Calculated properties

zinc-blende SiGe (F-43m), (110) surface, 7.8 Å film, hydrogen-capped / r²SCAN / distance between the film's outermost nuclei other than H 5.827 Å / shortest distance between two atoms other than H 2.383 Å